First-principles data

1. the reaction N2H4* → NH2NH* + H* on Ir(111) precovered with 1.9 (MeCp) per nm², 1.61 nm² cell: r²SCAN+rVV10//rev-vdW-DF2 (remark: the same calculation in rev-vdW-DF2 missed its lab check on clean surfaces' barriers) transition-state energy relative to the adsorbed reactant 0.75 eV, activation energy of the reverse reaction from the separately adsorbed products 1.09 eV
2. zinc-blende GaP [F-43m], Ti migration by the vacancy mechanism, path: the lowest for long-range travel, on Ga's site, paired with a vacancy of Ga, charge -2: HSE06 (remark: not checked against measurements) migration energy 1.97 eV, pressure derivative of the migration barrier, dE_m/dP 0.2 Å³, rate of change of the diffusion barrier with equibiaxial tensile strain in the (001) plane, lowest value over orientations -56 meV/%, maximum ∂E_m/∂ε_biax over orientations, (001) plane, tensile strain positive 64 meV/%, minimum strain derivative of the migration barrier over orientations, uniaxial stress along [110] (tensile strain positive) -42 meV/%, maximum strain derivative of the migration barrier over orientations, uniaxial stress along [110] (tensile strain positive) 52 meV/%
3. Cu4 cluster on Ag(111), most stable cluster geometry obtained, surface reaction not included: RPBE (remark: the same calculation in r2SCAN+rVV10 missed its lab check) energy per atom to break the cluster up completely into isolated adatoms on the surface 0.31 eV, reaction energy for cluster(N) → cluster(N−1) + isolated adatom, all adsorbed 0.57 eV, energy per atom relative to the bulk metal 0.78 eV, cluster binding energy per atom with respect to atoms in vacuum (> 0 if bound) 2.26 eV, E_2 + E_2 − E_N (adsorbed clusters, N the total number of atoms) 0.85 eV
4. HCl_ads + O_ads -> OH_ads + Cl_ads on CoSi₂(111) (Si-terminated): RPBE//rev-vdW-DF2 activation energy relative to the separately adsorbed reactants 0.04 eV
5. amorphous In-Ga oxide (In:Ga = 2:1), O vacancy (charge +1; the missing O was bonded to 4 In; nearest metals In at 2.1 Å, In at 2.1 Å, In at 2.4 Å, In at 2.4 Å and Ga at 3.8 Å): LAK on r²SCAN geometries (remark: not checked against measurements; a learned potential made the glass; it may ionize in a larger cell) rms width of the whole ESR spectrum from In, Ga and H hyperfine coupling 202.4 mT, standard deviation of the full EPR spectrum due to In, Ga and H hyperfine splittings excluding the largest-contributing nucleus 99.9 mT, effective fraction of the ~180-atom cell over which the spin is delocalised (participation ratio) 0.065
6. gas-phase reaction SbMe2(NiPr2) → SbMe2 + NiPr2: r²SCAN-D4//PBE0-D3(BJ) (remark: not checked against measurements) bond dissociation enthalpy (BDE) at 298 K 188.2 kJ mol⁻¹
7. gas-phase ligand-exchange route leading from MoO₂Br₂ + SiH₃N(CH₃)₂ to MoO₂(N(CH₃)₂)Br + SiH₃Br: transition-state theory with Eckart tunneling on ωB97M-V//ωB97X-D3(BJ) (remark: not checked against measurements) log10 per-collision reaction probability (HPL, 100 °C) -10.6, log10 per-collision reaction probability (HPL, 200 °C) -9.8, log10 per-collision reaction probability (HPL, 300 °C) -9.3, log10 per-collision reaction probability (HPL, 400 °C) -8.9
8. monoclinic HZO [Pc, no. 7], complex of a fluorine-on-oxygen substitution and an aluminum-on-hafnium substitution, 0 charge state, polar o-phase, Hf and Zr ordered on alternate (001) planes, O site with O–Hf = 2.04–2.13 Å (×2) and O–Zr = 2.17 Å (×1): r²SCAN (remark: such values missed their lab check, which had only other elements) initial-state ΔBE(Zr 3d) vs. defect-free crystal (single atom at r = 3.2 Å from defect center) 0.16 eV, initial-state ΔBE(Zr 3d) vs. defect-free crystal (single atom at r = 3.7 Å from defect center) -0.24 eV
9. cubic ruthenium aluminide [Pm-3m, no. 221], randomly placed interstitial O atoms, 11.8 defects per 100 lattice sites: PBEsol typical nearest-neighbour O–O separation 2.95 Å, typical d_NN(O→Al) 1.82 Å, typical d_NN(O→Ru) 2.09 Å, typical nearest-neighbour Al–Al separation 2.82 Å, typical d_NN(Al→Ru) 2.51 Å, typical nearest-neighbour Ru–Ru separation 2.94 Å
10. O vacancy in the vicinity of the a-InGaZnO₄/a-SiO₂ interface (model no. 2), 5.3 Å into the amorphous SiO2 from interface 2, total charge 0, reaction: Si-Si + H2 → Si-H + H-Si: HISS (remark: one path at one site in one model; may include a change elsewhere in the stack; not checked against measurements) formation energy of the initial state from the neutral site and gas-phase H₂ -0.02 eV, E_TS relative to neutral site + H₂(g) 1.71 eV, energy change from the isolated neutral site and gaseous H₂ to the final state -2.08 eV
11. aqueous-phase conversion of [Ga(C₂O₄)(H₂O)₄]⁺ to [Ga(C₂O₄)(OH)(H₂O)₃] with release of H⁺, ligand, in any protonation state: oxalate: PBE0-D3(BJ)/SMD//B3LYP-D4 with no outer waters and a literature proton hydration energy (remark: the same calculation in ωB97M-V/SMD missed its lab check; the method's mean absolute error on like measurements is 4.1 log units) pK_a at 25 °C 0.7
12. complex of MoOF₃I with AlFI₂ formed when MoOF₄ and AlI₃ exchange ligands in the gas phase, spin singlet: r²SCAN-D4//ωB97X-D3(BJ) (ωB97X-V for some structures) (remark: not checked against measurements) H − H(separated reactants) at 298 K -135.1 kJ mol⁻¹